Simulation summary

When the (11-20) surface of wurtzite Si0.5Ge0.5 (H-passivated thin film, t = 5.9 Å) is calculated with GGA-PBE, the electron affinity (EA) is 2.93 eV. When the (11-20) surface of GeSeSn2Te2 (P3m1) (6.4 Å thick) is calculated with PET-MAD-S 1.6 (machine-learned potential), the surface formation energy is 0.40 J/m².